Computed values

Within HSE06-D3//r2SCAN+rVV10, (benzene)(1,3-cyclohexadiene)ruthenium adsorbed on hydroxylated anatase TiO2(001), with 4.7 terminal OH per nm² (not dissociated, surface concentration 0.78E14 cm-2) (remark: not checked against measurements; the real surface's reconstruction is left out) is found to have an adsorption energy (negative if bound) of -1.00 eV.
Within transition-state theory on ωB97M-V//r2SCAN+rVV10, the reaction O-H* + Hf(NMe2)4 → O-Hf(NMe2)3* + HNMe2 (Hf(NMe2)4 = tetrakis(dimethylamido)hafnium) at a full inhibitor layer of aniline (bound by aniline + OH* → C6H6N* + H2O; 4.2 per nm²) on amorphous HfO2 with 6.7 OH per 100 Å² of surface (at a gas pressure of 10 Pa, in a 1.19 nm² simulation cell) (remark: not checked against measurements; a surface atom is drawn up, over an unknown barrier; an unconfirmed saddle; one patch of a glass that a learned potential made; with estimated vibrations) is found to have a common logarithm of the net per-site reaction rate in s⁻¹ at 150 °C, competition from other reactions ignored of -25.6, a common logarithm of the net per-site reaction rate in s⁻¹ at 250 °C, competition from other reactions ignored of -21.7 and a common logarithm of the net per-site reaction rate in s⁻¹ at 350 °C, competition from other reactions ignored of -19.1.
Within r2SCAN+rVV10, a surface Ir atom (bonded to 9 Ir, and to I of the adsorbate; level with the adsorbate-free surface's top heavy atom; one of 6 alike) beside reacted SiH2I2 (split into SiH (on Ir), H (on Ir) and 2 × I (on Ir)) on clean (111) surface of iridium (at a coverage of 0.98/nm²) (remark: other products may be lower) is found to have a minimum Ir–Ir bond length of 2.65 Å, a largest bond length d(Ir–Ir) of 2.77 Å and an Ir–I(ads) bond length of 2.70 Å.
Si-Si bond cleavage in SiH2F-SiH3 (a cluster model of silicon) by HF2⁻ in aqueous solution (3 additional explicit water molecules, 1 M etchant, associative mechanism) was studied in ωB97M-V/SMD//B3LYP-D4 (remark: this method missed its lab check), where its gas-phase electronic contribution to the activation free energy at 25 °C equals -40.9 kJ/mol, its continuum solvation correction ΔΔG_solv to the free-energy barrier at 25 °C equals 56.5 kJ/mol, its ZPE correction to the activation free energy at 25 °C equals 4.4 kJ/mol, its ΔH_therm contribution to ΔG‡(25 °C) equals 2.9 kJ/mol and its entropic contribution (−TΔS‡) to the Gibbs free energy of activation at 25 °C equals 42.9 kJ/mol.
a Σ3 asymmetric tilt grain boundary joining (55-1) and (117) planes about a [1-10] tilt axis in CsCl-type IrAl was studied in GGA-PBEsol (remark: not checked against measurements; a lower structure may exist), where its work of separation, W_sep equals 3.94 J/m^2.
Within DD-RSH-CAM, C_i in B-Ta2O5 is found to have a r_min(C–O), charge state q = +4 of 1.26 Å, a r_min(C–O), charge state q = 0 of 1.22 Å, a r_min(C–O), charge state q = -1 of 1.22 Å and a r_min(C–O), charge state q = -2 of 1.47 Å.
Cl segregated at the Σ3 (112)[1-10] symmetric tilt grain boundary in fcc Rh (1 solute atom per 0.71 nm²) was studied in GGA-PBEsol (remark: only its sign in r2SCAN was checked against measurements), where its Rice-Wang change in cleavage work per impurity atom (negative when embrittling), impurity left in place on cleavage equals -2.30 eV.
Within r2SCAN+rVV10//rev-vdW-DF2, MoCl2 adsorbed on Mo(110) precovered with 7.1 N per nm² (1.12 nm² cell) (remark: the same calculation in rev-vdW-DF2 missed its lab check on clean surfaces; the layer rearranges into a higher form than its reference, and a lower one may exist) is found to have a ΔE_f (vs. Mo(s), HCl(g), H2(g)) of -2.32 eV and a ΔΔE_ads vs. clean surface (positive = weaker binding) of 0.77 eV.
the F-loss channel forming TiF2(NH3)⁻ in DEA to gaseous TiF3(NH3) was studied in PBE0-D3(BJ)//ωB97X-D3(BJ) (remark: not checked against measurements), where its thermochemical threshold at 0 K equals 5.59 eV.
A C atom (bonded to 3 H and In, and to Al of the surface) of intact adsorbed InMe3 on F/a-Al2O3 at 7.2 F atoms nm⁻² (at a coverage of 0.90/nm²) was studied in HSE06 ΔSCF on r2SCAN+rVV10 geometries (remark: not checked against measurements; one small patch, and a learned potential made the glass; the surface is metastable, as it has a lower form; at best metastable, as a reacted form is lower; a bond of the surface opens), where its C 1s binding energy shift with respect to C bound to 3 H and one In in gaseous trimethylindium equals 1.10 eV.
The B_C–B_C center in 4H-SiC (P63mc) (minimum-energy configuration at every charge state) was studied in HSE06 (remark: not checked against measurements), where its lowest principal value of the elastic dipole tensor for q = +1, E_F = E_VBM (positive = expansive) equals -2.0 eV, its median eigenvalue of P_ij for q = +1 and E_F = E_v (positive = lattice expansion) equals 16.7 eV and its highest principal component of the elastic dipole tensor, P_max (charge state +1, Fermi level at the valence band maximum, positive for expansion of the host) equals 22.1 eV.
Within r2SCAN+rVV10, Ba in place of Pb at the 180° domain wall on (100) in tetragonal PbTiO3 (with a and b clamped to SrTiO3, charge 0, defect at (0, 0, 0) of the non-polar parent's cell, one defect per 65 Å² of wall, wall moving held flat) (remark: not checked against measurements) is found to have an E_a for the wall step through the defect, easier direction of 0.240 eV, a barrier to the wall stepping through the defect in the less favourable direction of 0.380 eV, a maximum cumulative energy rise as the domain wall passes the defect, easier direction of 0.490 eV, an E_a for domain-wall motion past the defect (overall, hard direction) of 0.490 eV and an energy barrier for moving the defect-free domain wall over the same wall area of 0.317 eV.
Within HISS, the fluorine-on-oxygen substitutional defect in InGaZnO4 (amorphous, low density, 5.24 g/cm³) (O position with first-shell Ga at 1.86, 1.90 Å and Zn at 2.03, 2.27 Å in the undefected host, E_F at the CB minimum, (1/2)F2 and (1/2)O2 as energy references) (remark: a learned potential made the glass; not checked against measurements; one site in one model) is found to have a formation energy in charge state +1 of 0.15 eV.
Cleavage through a sheet of interstitial H in the (111) plane of Cu (Fm-3m) (36.17 H per nm² or 2 per primitive cell of the plane, neutral cell, cut between atomic planes 2.06 Å apart) was studied in r²SCAN (remark: the guests by themselves already part the crystal), where its cohesive stress at a rigid separation of 0.25 Å equals 0.29 GPa, its cohesive stress at a rigid separation of 0.45 Å equals 0.70 GPa, its cohesive stress at a rigid separation of 0.65 Å equals 0.83 GPa, its cohesive stress at a rigid separation of 0.9 Å equals 0.91 GPa, its cohesive stress at a rigid separation of 1.4 Å equals 0.51 GPa and its cohesive stress at a rigid separation of 2.2 Å equals 0.20 GPa.
Within B2GP-PLYP-D3(BJ)//ωB97X-D3(BJ), the RuCl(CO)4 + Cl⁻ channel of DEA to gaseous RuCl2(CO)4 (remark: not checked against measurements) is found to have a thermochemical threshold at 0 K of -0.45 eV.
Within HISS, O_i point defect near the interface of a-Al2O3 on a-InGa3Zn2O8 (site in a-Al2O3 at 2.9 Å from interface no. 2, bound to 2 O in the +2 state and to 3 Al in the -2 state) (remark: one site in one model; shallow levels aren't counted) is found to have a stable charge state at the VBM of amorphous InGa3Zn2O8 of 2 e and a most stable charge state when E_F lies at the CBM of a-InGa3Zn2O8 of -2 e.
Within r²SCAN, the Na_Zn–Ga_Zn center in ZnO (q = 0) is found to have a q_Bader(O) for one atom 1.2 Å from the defect center of -1.30 e, an O Bader charge (mean of 2 atoms, 2.5 Å from defect centre) of -1.29 e, an O Bader charge (mean of 2 atoms, 2.7 Å from defect centre) of -1.29 e, a q_Bader(Zn) for one atom 2.8 Å from the defect center of 1.27 e, a q_Bader(O) for one atom 3.4 Å from the defect center of -1.29 e and an O Bader charge (mean of 2 atoms, 3.6 Å from defect centre) of -1.28 e.
The reaction O-H* + SiHCl3 → O-SiHCl2* + HCl (first ligand exchange) on amorphous SiO2 with 4.1×10¹⁴ OH/cm² (1.45 nm² simulation cell) was studied in r2SCAN+rVV10 (remark: not checked against measurements; one patch of a glass that a learned potential made), where its energy of adsorption before reaction, with negative values for bound states equals -0.63 eV, its reaction energy from separated reactants to separated products equals -0.26 eV, its E(separated products, best site found) − E(separated reactants) equals -0.56 eV, its energy of reaction from isolated reactants to adsorbed products, before any product desorbs equals -0.65 eV and its desorption energy of the gaseous product equals 0.39 eV.
the elementary step CH3NC(CH2)NCH2* + O* → CH3NC(CH2)NCH* + OH* on Ru(10-11) was studied in harmonic transition-state theory on optB88-vdW//rev-vdW-DF2 (remark: the same calculation in rev-vdW-DF2 missed its lab check on barriers), where its 200 °C forward rate constant per site at unit coverages, log10(k/s⁻¹) equals -1.3, its 300 °C forward rate constant per site at unit coverages, log10(k/s⁻¹) equals 1.3, its 400 °C forward rate constant per site at unit coverages, log10(k/s⁻¹) equals 3.1 and its log10 of the reverse rate coefficient in s⁻¹ per surface site at 300 °C, for unit coverages of the reacting species equals 4.0.
SiI(ads) on Si-terminated TiSi2(111), C54 phase was studied in RPBE//rev-vdW-DF2 (remark: the same calculation in rev-vdW-DF2 missed its lab check), where its formation energy referenced to gas-phase SiH4, HI and H2 equals -0.52 eV.
a single copper adatom on W(110) whose surface layer is a quarter Ag was studied in transition-state theory on PBEsol with r2SCAN+rVV10's prefactor (remark: not checked against measurements; the added element's arrangement is assumed; the prefactor is assumed, and may be tenfold off), where its site-exchange rate per path with a top-layer atom, 25 °C equals 3000 s⁻¹, its site-exchange rate per path with a top-layer atom, 100 °C equals 180000 s⁻¹, its site-exchange rate per path with a top-layer atom, 250 °C equals 1.9e+07 s⁻¹ and its site-exchange rate per path with a top-layer atom, 400 °C equals 2.6e+08 s⁻¹.
Within RPBE//r2SCAN+rVV10, the etch step (*Si)SiBr3 + *Si-Br → *Si-*Si + SiBr4(g), where the two that stay were already bonded before the step (SiBr4 leaving, with a neighbour's Br; once the site has reacted with 2 HBr) on dimer-reconstructed Si(100)-(2×1) surface with each dimer atom capped by one Br (in-plane supercell area: 1.18 nm2) (remark: r2SCAN+rVV10 missed its lab check on barriers; includes the strain of a crowded layer; its electronic state is in doubt) is found to have an activation energy of -0.10 eV, a reverse activation energy from the adsorbed products of 1.35 eV and an E_a,overall (largest rise from any state to a later one, incl. desorption) of 0.00 eV.
Within r2SCAN + T-matrix and Boltzmann transport, interstitial F in C (Fd-3m) (neutral, 1 unpaired electron, 1e20 defects/cm³, 300 K, relaxation-time approximation) (remark: this method missed its lab check; leaves out scattering by the defect's spin or reorientation; rough, as an atom is too loosely held to be harmonic) is found to have a frequency up to which the spectral thermal conductivity integrates to 50% of κ_lat of 12 THz and a phonon MFP Λ at κ_cum/κ_L = 50% of 360 nm.
the NO2 + O⁻ channel of DEA to gaseous NO3 (parent molecule: the neutral radical of the nitrato ligand) was studied in r2SCAN-D4//ωB97X-D3(BJ) (remark: not checked against measurements), where its thermochemical threshold at 0 K equals 0.98 eV.